DFT results

HSE predicts that V_O–H complex near the a-HfO2/a-InGaZn4O7 interface (0.6 Å into the amorphous InGaZn4O7 from interface 1) (remark: one site in one model; not checked against measurements) has a binding energy (positive if bound) relative to a free H atom (charge +1 before and after) of 3.34 eV. HSE gives V_O–H complex near the a-Al2O3/a-InGaZn4O7 interface (2.2 Å into the amorphous InGaZn4O7 from interface 1) (remark: one site in one model; a lower structure may be missing; the passivant doesn't stay bonded at the defect; not checked against measurements) a binding energy (positive if bound) relative to a free H atom (charge +2 before and after) of 2.58 eV. HSE06+D3(BJ) predicts that Cl on S's site with added H near the interface of amorphous HfO2 on monolayer MoS2 (1.3 Å into the monolayer MoS2 from interface 1) (remark: one site in one model; includes a wider rearrangement of the stack; not checked against measurements) has a binding energy (positive if bound) relative to a free H atom (charge 0 before and after) of 2.98 eV and a binding energy (positive if bound) relative to a free H atom (charge -1 before and after) of 2.67 eV. HSE06+D3(BJ) predicts that an O vacancy with added H near the interface of amorphous HfO2 on monolayer WSe2 (2.0 Å into the amorphous HfO2 from interface 1) (remark: one site in one model; the defect moves or rebonds away from this site; includes a wider rearrangement of the stack; a lower structure may be missing; the passivant doesn't stay bonded at the defect; a nearby site is lower; a lower state of another sort isn't counted; an unsure charge correction; not checked against measurements) has a binding energy (positive if bound) relative to a free H atom (Fermi level at the VBM of monolayer WSe2) of 3.48 eV and a binding energy (positive if bound) relative to a free H atom (Fermi level at mid-gap of monolayer WSe2) of 2.60 eV. HSE predicts that a regular C-C bond with added H near the interface of SiO2 on the polar faces of 4H-SiC (model 4) (1.1 Å into the 4H-SiC from interface 1, the Si face, (0001), of 4H-SiC against SiO2) (remark: one site in one model; the passivant doesn't stay bonded at the defect; not checked against measurements) has a binding energy (positive if bound) relative to a free H atom (Fermi level at mid-gap of 4H-SiC) of 1.55 eV. HSE predicts that the Si₂N dangling-bond center near the Si(001)–Si4O5N2 interface after H addition (3.7 Å into the amorphous Si4O5N2 from interface 2) (remark: one site in one model; a lower structure may be missing; not checked against measurements) has a binding energy (positive if bound) relative to a free H atom (charge 0 before and after) of 5.15 eV, a binding energy (positive if bound) relative to a free H atom (Fermi level at the VBM of Si) of 5.10 eV, a binding energy (positive if bound) relative to a free H atom (Fermi level at mid-gap of Si) of 4.54 eV and a binding energy (positive if bound) relative to a free H atom (Fermi level at the CBM of Si) of 3.98 eV. HSE gives In-site Ga complexed with added H near the boundary between amorphous Al2O3 and the (001) face of bixbyite In2O3 (3.7 Å into the bixbyite In2O3 from interface 1) (remark: one site in one model; not checked against measurements) a binding energy (positive if bound) relative to a free H atom (Fermi level at the VBM of bixbyite In2O3) of 5.13 eV, a binding energy (positive if bound) relative to a free H atom (Fermi level at mid-gap of bixbyite In2O3) of 3.83 eV and a binding energy (positive if bound) relative to a free H atom (Fermi level at the CBM of bixbyite In2O3) of 2.53 eV. HSE gives H-decorated O vacancy near the interface of amorphous SiO2 on amorphous InGaZnO4 (interface model 2) (1.2 Å into the amorphous InGaZnO4 from interface 1) (remark: one site in one model; the defect moves or rebonds away from this site; a nearby site is lower; a lower structure may be missing; the passivant doesn't stay bonded at the defect; an unsure charge correction; its depth differs with its charge; not checked against measurements) a binding energy (positive if bound) relative to a free H atom (Fermi level at the VBM of amorphous InGaZnO4) of 6.07 eV, a binding energy (positive if bound) relative to a free H atom (Fermi level at mid-gap of amorphous InGaZnO4) of 4.76 eV and a binding energy (positive if bound) relative to a free H atom (Fermi level at the CBM of amorphous InGaZnO4) of 3.45 eV. HSE gives a Ge dangling bond (backed by two Ge and one Si) with added H near the interface of SiO2 on relaxed Si0.25Ge0.75(001) (0.5 Å into the Si0.25Ge0.75 from interface 2) (remark: one site in one model; a lower structure may be missing; this method missed its lab check) a binding energy (positive if bound) relative to a free H atom (charge 0 before and after) of 3.27 eV, a binding energy (positive if bound) relative to a free H atom (Fermi level at the VBM of Si0.25Ge0.75) of 3.27 eV, a binding energy (positive if bound) relative to a free H atom (Fermi level at mid-gap of Si0.25Ge0.75) of 2.87 eV and a binding energy (positive if bound) relative to a free H atom (Fermi level at the CBM of Si0.25Ge0.75) of 2.45 eV. r²SCAN gives W_Ga with added H near the a-Al2O3/a-InGa3Zn2O8 interface (0.6 Å into the amorphous InGa3Zn2O8 from interface 1) (remark: one site in one model; includes a wider rearrangement of the stack; not checked against measurements) a binding energy (positive if bound) relative to a free H atom (charge +2 before and after) of 2.93 eV. HSE gives a Si dangling bond (backed by two O and one Si) with added H near the interface of SiO2 on Si(001) (model 2) (0.9 Å into the amorphous SiO2 from interface 1) (remark: one site in one model; a nearby site is lower; a lower state of another sort isn't counted; a lower structure may be missing; this method missed its lab check) a binding energy (positive if bound) relative to a free H atom (charge 0 before and after) of 3.73 eV. HISS predicts that Ti_Ga with added H near the a-Al2O3/a-InGaZnO4 interface (2.2 Å into the amorphous InGaZnO4 from interface 1) (remark: one site in one model; not checked against measurements) has a binding energy (positive if bound) relative to a free H atom (Fermi level at the VBM of amorphous InGaZnO4) of 6.12 eV, a binding energy (positive if bound) relative to a free H atom (Fermi level at mid-gap of amorphous InGaZnO4) of 4.34 eV and a binding energy (positive if bound) relative to a free H atom (Fermi level at the CBM of amorphous InGaZnO4) of 2.57 eV. HISS predicts that an N dangling bond (backed by three Ga) with added H near the interface of SiO2 on the polar faces of GaN (1.1 Å into the GaN from interface 2, the N face, (000-1), of GaN against SiO2) (remark: one site in one model; a lower structure may be missing; not checked against measurements) has a binding energy (positive if bound) relative to a free H atom (charge 0 before and after) of 4.73 eV, a binding energy (positive if bound) relative to a free H atom (Fermi level at the VBM of GaN) of 4.73 eV, a binding energy (positive if bound) relative to a free H atom (Fermi level at mid-gap of GaN) of 4.73 eV and a binding energy (positive if bound) relative to a free H atom (Fermi level at the CBM of GaN) of 2.92 eV. r²SCAN predicts that an As dangling bond (backed by one As, one Ga and one In) with added H near the interface of Al2O3 on As-terminated In0.5Ga0.5As(001) (0.9 Å into the In0.5Ga0.5As from interface 1, the upper As-terminated (001) face of In0.5Ga0.5As against Al2O3) (remark: one site in one model; a lower structure may be missing; the defect moves or rebonds away from this site; not checked against measurements) has a binding energy (positive if bound) relative to a free H atom (charge -1 before and after) of 1.94 eV. r²SCAN gives W_In with added H near the a-Al2O3/a-In3GaZn2O8 interface (6.5 Å into the amorphous In3GaZn2O8 from interface 1) (remark: one site in one model; not checked against measurements) a binding energy (positive if bound) relative to a free H atom (Fermi level at the VBM of amorphous In3GaZn2O8) of 3.69 eV, a binding energy (positive if bound) relative to a free H atom (Fermi level at mid-gap of amorphous In3GaZn2O8) of 3.10 eV and a binding energy (positive if bound) relative to a free H atom (Fermi level at the CBM of amorphous In3GaZn2O8) of 2.51 eV. HISS predicts that V_O–H complex near the a-HfO2/a-SiO2 interface (0.3 Å into the amorphous HfO2 from interface 1) (remark: one site in one model; not checked against measurements) has a binding energy (positive if bound) relative to a free H atom (charge +1 before and after) of 4.13 eV and a binding energy (positive if bound) relative to a free H atom (charge 0 before and after) of 1.72 eV. HISS predicts that an O vacancy complexed with added hydrogen near the interface of a HfO2 film with its Si(001) substrate (0.3 Å into the amorphous HfO2 from interface 1, the upper (001) face of Si against HfO2) (remark: one site in one model; the defect moves or rebonds away from this site; a nearby site is lower; the passivant doesn't stay bonded at the defect; includes a wider rearrangement of the stack; not checked against measurements) has a binding energy (positive if bound) relative to a free H atom (Fermi level at the VBM of Si) of 5.49 eV and a binding energy (positive if bound) relative to a free H atom (Fermi level at mid-gap of Si) of 3.38 eV. r²SCAN gives an O vacancy with added H near the interface of amorphous HfO2 on amorphous In2O3 (0.0 Å into the amorphous HfO2 from interface 1) (remark: one site in one model; a lower structure may be missing; the passivant doesn't stay bonded at the defect; includes a wider rearrangement of the stack; its depth differs with its charge; not checked against measurements) a binding energy (positive if bound) relative to a free H atom (Fermi level at the VBM of amorphous In2O3) of 4.80 eV, a binding energy (positive if bound) relative to a free H atom (Fermi level at mid-gap of amorphous In2O3) of 4.24 eV and a binding energy (positive if bound) relative to a free H atom (Fermi level at the CBM of amorphous In2O3) of 3.68 eV. HISS predicts that W_In with added H near the a-HfO2/a-In3GaZn2O8 interface (6.6 Å into the amorphous In3GaZn2O8 from interface 1) (remark: one site in one model; not checked against measurements) has a binding energy (positive if bound) relative to a free H atom (charge +3 before and after) of 2.72 eV, a binding energy (positive if bound) relative to a free H atom (Fermi level at the VBM of amorphous In3GaZn2O8) of 5.34 eV, a binding energy (positive if bound) relative to a free H atom (Fermi level at mid-gap of amorphous In3GaZn2O8) of 3.74 eV and a binding energy (positive if bound) relative to a free H atom (Fermi level at the CBM of amorphous In3GaZn2O8) of 2.38 eV. HSE predicts that V_O–H complex near the a-HfO2/a-InGa3Zn2O8 interface (0.7 Å into the amorphous InGa3Zn2O8 from interface 2) (remark: one site in one model; not checked against measurements) has a binding energy (positive if bound) relative to a free H atom (charge +1 before and after) of 3.22 eV. HISS predicts that a Ge dangling bond (backed by two O and one Ge) with added H near the interface of GeO2 on Ge(001) (model 2) (1.2 Å into the amorphous GeO2 from interface 1) (remark: one site in one model; a lower structure may be missing; not checked against measurements) has a binding energy (positive if bound) relative to a free H atom (charge 0 before and after) of 3.37 eV, a binding energy (positive if bound) relative to a free H atom (Fermi level at the VBM of Ge) of 2.62 eV, a binding energy (positive if bound) relative to a free H atom (Fermi level at mid-gap of Ge) of 3.08 eV and a binding energy (positive if bound) relative to a free H atom (Fermi level at the CBM of Ge) of 3.10 eV. r²SCAN predicts that a trivalent germanium defect (bonded to two Ge and one O) capped with H near the (001) Ge/SiO2 interface (0.6 Å into the Ge from interface 1) (remark: one site in one model; a lower structure may be missing; not checked against measurements) has a binding energy (positive if bound) relative to a free H atom (charge 0 before and after) of 3.16 eV, a binding energy (positive if bound) relative to a free H atom (Fermi level at the VBM of Ge) of 2.97 eV, a binding energy (positive if bound) relative to a free H atom (Fermi level at mid-gap of Ge) of 2.84 eV and a binding energy (positive if bound) relative to a free H atom (Fermi level at the CBM of Ge) of 2.71 eV. r²SCAN gives C on Si's site with added H near the interface of HfO2/SiO2 on Si0.75Ge0.25(001) strained to Si (3.1 Å into the Si0.75Ge0.25 from interface 1, the upper (001) face of Si0.75Ge0.25 against SiO2) (remark: one site in one model; not checked against measurements) a binding energy (positive if bound) relative to a free H atom (charge 0 before and after) of 2.21 eV, a binding energy (positive if bound) relative to a free H atom (Fermi level at the VBM of Si0.75Ge0.25) of 2.21 eV, a binding energy (positive if bound) relative to a free H atom (Fermi level at mid-gap of Si0.75Ge0.25) of 2.21 eV and a binding energy (positive if bound) relative to a free H atom (Fermi level at the CBM of Si0.75Ge0.25) of 2.32 eV. HISS gives an N dangling bond (backed by two Si) with added H near the interface of Si3N4 on Si(001) (4.2 Å into the amorphous Si3N4 from interface 2) (remark: one site in one model; a lower structure may be missing; not checked against measurements) a binding energy (positive if bound) relative to a free H atom (charge 0 before and after) of 5.02 eV, a binding energy (positive if bound) relative to a free H atom (Fermi level at the VBM of Si) of 4.78 eV, a binding energy (positive if bound) relative to a free H atom (Fermi level at mid-gap of Si) of 4.08 eV and a binding energy (positive if bound) relative to a free H atom (Fermi level at the CBM of Si) of 3.38 eV.